Compound; Method; Result; observed
CsCl-type AlOs; DFT-PBEsol; calculated band gap 0.0 eV; band gap = 0 eV (a metal, no gap)
β-Pd3Mg(221); DFT-r2SCAN; surface energy 1.5 J/m2; -